Task: estimate the HSE06+D3(BJ) result for V_N+H near the h-BN/1L-MoS2 interface (1.8 Å into the h-BN from interface 1) (remark: one site in one model; includes a wider rearrangement of the stack; its depth differs with its charge; not checked against measurements).
Answer: binding energy (positive if bound) relative to interstitial H 3.6 Å into the h-BN (Fermi level at mid-gap of monolayer MoS2) 0.33 eV and binding energy (positive if bound) relative to interstitial H 3.6 Å into the h-BN (Fermi level at the CBM of monolayer MoS2) 2.45 eV